{"formula": "NiOsO₄ (nickel osmium oxide)", "sg": "I4₁md, no. 109", "xc": "r2SCAN+U", "density [g/cc]": 8.30, "density of states at the Fermi energy [per eV per atom]": 0.192}
{"formula": "CsLuHf₂O₆ (cesium lutetium hafnium oxide)", "sg": "P-1, no. 2", "xc": "r2SCAN+rVV10", "density [g/cc]": 7.33, "formation energy with respect to competing phases [meV per atom]": 37}
{"formula": "PaVF₆ (protactinium vanadium fluoride)", "sg": "Fm-3m, no. 225", "xc": "r2SCAN+U", "density [g/cc]": 4.21, "formation energy with respect to competing phases [meV per atom]": 35}
{"formula": "B₂SeS₂", "sg": "P2₁/m, no. 11", "xc": "r2SCAN+rVV10", "density [g/cc]": 2.44, "cohesive energy of the solid [eV atom⁻¹]": 4.63}
{"formula": "LiBeSi₃N₅", "sg": "P2₁, no. 4", "xc": "GGA-PBE", "density [g/cc]": 3.07, "formation energy with respect to competing phases [meV per atom]": 35, "cohesive energy of the solid [eV atom⁻¹]": 5.66}
{"formula": "Mn₂Ge (manganese germanide)", "sg": "P6₃/mmc, no. 194", "xc": "r²SCAN", "density [g/cc]": 7.00, "cohesive energy of the solid [eV atom⁻¹]": 3.60, "density of states at the Fermi energy [per eV per atom]": 0.411}
{"formula": "intermetallic Na₅LiBi₂", "sg": "R3m, no. 160", "xc": "r2SCAN+rVV10", "density [g/cc]": 4.38, "formation energy with respect to competing phases [meV per atom]": 23, "cohesive energy of the solid [eV atom⁻¹]": 2.05}
{"formula": "Co₂TiO₄ (cobalt titanium oxide)", "sg": "Cmmm, no. 65", "xc": "r2SCAN+U+rVV10", "density [g/cc]": 5.04, "formation energy with respect to competing phases [meV per atom]": 98, "measured": "Co2TiO4 (cubic, Fd-3m): density 5.1 g/cm³ (298 K)"}
{"formula": "RaBiO₂Br", "sg": "Cmcm, no. 63", "xc": "r2SCAN+rVV10", "density [g/cc]": 7.57, "formation energy with respect to competing phases [meV per atom]": -98, "cohesive energy of the solid [eV atom⁻¹]": 4.41}
{"formula": "Zr₂AsF₂", "sg": "P-3m1, no. 164", "xc": "r2SCAN+rVV10", "density [g/cc]": 6.16, "formation energy with respect to competing phases [meV per atom]": 327, "cohesive energy of the solid [eV atom⁻¹]": 5.69, "density of states at the Fermi energy [per eV per atom]": 0.27}
{"formula": "Fr₂CsTe₂ (francium cesium telluride)", "sg": "Pnma, no. 62", "xc": "r2SCAN+rVV10", "density [g/cc]": 5.55, "formation energy with respect to competing phases [meV per atom]": 35, "density of states at the Fermi energy [per eV per atom]": 0.00}
{"formula": "Cr₂O₂(BO₃)", "sg": "C2/c, no. 15", "xc": "GGA-PBE", "density [g/cc]": 4.44, "formation energy with respect to competing phases [meV per atom]": 12, "cohesive energy of the solid [eV atom⁻¹]": 5.82, "density of states at the Fermi energy [per eV per atom]": 0.38}
{"formula": "Na₂CeAs₂ (sodium cerium arsenide)", "sg": "P-3m1, no. 164", "xc": "r2SCAN+rVV10", "density [g/cc]": 4.40, "formation energy with respect to competing phases [meV per atom]": 44, "cohesive energy of the solid [eV atom⁻¹]": 3.51}
{"formula": "corundum-type In₂O₃", "xc": "r²SCAN", "density [g/cc]": 7.23, "cohesive energy of the solid [eV atom⁻¹]": 4.49, "measured": "density 7.3115 g/cm³ (α, corundum); In2O3 (Ia-3): cohesive energy 4.46 eV per atom (heats of formation)"}
{"formula": "Co₂N (cobalt nitride)", "sg": "Pnnm, no. 58", "xc": "r²SCAN", "density [g/cc]": 7.97, "formation energy with respect to competing phases [meV per atom]": 197, "cohesive energy of the solid [eV atom⁻¹]": 4.56, "density of states at the Fermi energy [per eV per atom]": 0.30, "measured": "density 7.66 g/cm³ (X-ray density)"}
{"formula": "CoNbCl6", "sg": "R3", "xc": "r2SCAN+U", "density [g/cc]": 2.97, "formation energy with respect to competing phases [meV per atom]": 42}
{"formula": "CsU₂O₆ (cesium uranium oxide)", "sg": "Imma, no. 74", "xc": "r2SCAN+U", "density [g/cc]": 6.64, "formation energy with respect to competing phases [meV per atom]": -18, "measured": "CsU2O6 (α, rhombohedral): density 7.107 g/cm³ (single crystal, calculated from X-ray cell, X-ray diffraction)"}
{"formula": "CsNaO (cesium sodium oxide)", "sg": "P6₃mc, no. 186", "xc": "GGA-PBE", "density [g/cc]": 3.69, "formation energy with respect to competing phases [meV per atom]": 93, "cohesive energy of the solid [eV atom⁻¹]": 2.64}
{"formula": "LiRuSe₂ (lithium ruthenium selenide)", "sg": "Cm, no. 8", "case": "non-spin-polarized", "xc": "r²SCAN", "density [g/cc]": 5.65, "cohesive energy of the solid [eV atom⁻¹]": 3.82, "density of states at the Fermi energy [per eV per atom]": 1.138}
{"formula": "Cu3Ge4TcO12", "sg": "R-3", "xc": "r²SCAN", "density [g/cc]": 6.60, "cohesive energy of the solid [eV atom⁻¹]": 4.69}
{"formula": "cubic RbBH₄", "sg": "F-43m, no. 216", "xc": "GGA-PBE", "density [g/cc]": 1.91, "formation energy with respect to competing phases [meV per atom]": -203, "cohesive energy of the solid [eV atom⁻¹]": 3.08, "measured": "RbBH4 (cubic, Fm-3m): density 1.92 g/cm³"}
{"formula": "Hf₂Os₃P (hafnium osmium phosphide)", "sg": "P6₃/mmc, no. 194", "xc": "r²SCAN", "density [g/cc]": 16.83, "cohesive energy of the solid [eV atom⁻¹]": 7.22, "density of states at the Fermi energy [per eV per atom]": 0.866}
{"formula": "Re₃Te₂Cl₅", "sg": "I-4, no. 82", "xc": "r2SCAN+rVV10", "density [g/cc]": 6.33, "formation energy with respect to competing phases [meV per atom]": 45, "cohesive energy of the solid [eV atom⁻¹]": 4.19}
{"formula": "KTl2YF6", "sg": "Fm-3m", "xc": "r²SCAN", "density [g/cc]": 5.41, "cohesive energy of the solid [eV atom⁻¹]": 4.51}
{"formula": "CdSeS", "sg": "P213", "xc": "r²SCAN", "density [g/cc]": 5.37, "formation energy with respect to competing phases [meV per atom]": 75, "cohesive energy of the solid [eV atom⁻¹]": 2.65}
{"formula": "Mg₂CoH₇ (magnesium cobalt hydride)", "sg": "Fm-3m, no. 225", "case": "non-spin-polarized", "xc": "r²SCAN", "density [g/cc]": 2.91, "cohesive energy of the solid [eV atom⁻¹]": 2.55}
{"formula": "B₂H₅Cl", "sg": "P2₁, no. 4", "xc": "r2SCAN+rVV10", "density [g/cc]": 1.05, "formation energy with respect to competing phases [meV per atom]": 6, "cohesive energy of the solid [eV atom⁻¹]": 3.43}
{"formula": "Ce₂Ir₆B₃ (cerium iridium boride)", "sg": "P-6m2, no. 187", "xc": "GGA-PBE", "density [g/cc]": 15.34, "formation energy with respect to competing phases [meV per atom]": -2, "cohesive energy of the solid [eV atom⁻¹]": 7.17, "density of states at the Fermi energy [per eV per atom]": 0.69}
{"formula": "EuRe₂Ru₂B₄ (europium rhenium ruthenium boride)", "sg": "P-4, no. 81", "xc": "GGA-PBE", "density [g/cc]": 11.04, "formation energy with respect to competing phases [meV per atom]": 35, "cohesive energy of the solid [eV atom⁻¹]": 6.57, "density of states at the Fermi energy [per eV per atom]": 0.46}
{"formula": "Tl2SnS3", "sg": "Cmc21", "xc": "r²SCAN", "density [g/cc]": 5.97, "formation energy with respect to competing phases [meV per atom]": 18, "cohesive energy of the solid [eV atom⁻¹]": 3.20, "measured": "Tl2SnS3 (monoclinic, C2/m): density 6.3 g/cm³ (calculated from lattice parameters, X-ray density)"}
{"formula": "LiSbF₆", "sg": "R-3, no. 148", "xc": "r²SCAN", "density [g/cc]": 3.96, "formation energy with respect to competing phases [meV per atom]": -151, "cohesive energy of the solid [eV atom⁻¹]": 3.92}
{"formula": "Pt3Te2Se4", "sg": "C2/m", "xc": "optB86b-vdW", "density [g/cc]": 9.68, "formation energy with respect to competing phases [meV per atom]": 13, "density of states at the Fermi energy [per eV per atom]": 0.38}